La₄PbSrO₈ (Amm2) was studied in GGA-PBE, where its crystallographic density Dx equals 6.446 g/cm3, its average nearest-neighbor distance ⟨dNN⟩ equals 2.409 angstrom, its unit-cell parameter a equals 11.69 angstrom, its lattice constant b equals 3.609 angstrom, its c lattice constant equals 11.95 angstrom and its mean interatomic distance between strontium and its 2 nearest neighbouring atoms equals 2.465 angstrom.

CdHgSSe (Pmm2) was studied in HSE03, where its calculated energy of the lowest unoccupied state relative to the highest occupied state equals 0.590 eV.